Calculated properties

* Co2FeSb (No. 139): HSE06 (remark: doubtful: it relaxed to a cell whose proportions differ from the given one's by over 8%) formation energy from the elements -0.18 eV atom⁻¹
* BiAgSCl2 (No. 63): r2SCAN polycrystalline shear modulus in the Voigt-Reuss-Hill approximation 17.09 GPa, modulus of elasticity (Hill average) 45.27 GPa, ν_VRH 0.325, speed of sound (longitudinal, polycrystalline) 3.385 km/s, aggregate shear-wave velocity V_S 1.725 km/s
* Ag2S (No. 63): evGW0@r2SCAN calculated band gap 1.90 eV; vs expt.: Ag2S (P21/c): band gap 0.92 eV
* Al3AgLa3Ge2 (No. 189): HSE06 average volume per atom 23.3 Å³ per atom
* CdSiCl6 (No. 148): SG4 bulk modulus K 28 GPa
* Hf2ZrGeO8 (C222): RS-DDH calculated band gap 6.43 eV
* GaPt2TiSr (No. 119): LDA average volume per atom 19.2 Å³ per atom
* InNaSi (No. 129): WC formation energy from the elements 0.04 eV atom⁻¹